DFT results

PBEsol on r2SCAN geometries run on cubic hafnium carbide (space group Fm-3m), solute Ga atoms, chemical potentials bounded by the elemental phases or spontaneous vacancy formation, competing compounds not considered (remark: not checked against measurements) finished: Hf-rich equilibrium activation enthalpy of interstitial diffusion, with its most stable site as the zero of energy = 6.43 eV, C-rich equilibrium activation enthalpy of interstitial diffusion, with its most stable site as the zero of energy = 5.22 eV
PBEsol on r2SCAN geometries run on Ni2Si (space group Pnma), dissolved Na, rich limits set by the pure elements or spontaneous vacancies, ignoring other compounds (remark: not checked against measurements; the whole cell distorts, so it may depend on the cell's size; this route is in doubt) finished: Ni-rich equilibrium activation enthalpy of interstitial diffusion, with its most stable site as the zero of energy = 5.41 eV, Si-rich equilibrium activation enthalpy of interstitial diffusion, with its most stable site as the zero of energy = 4.96 eV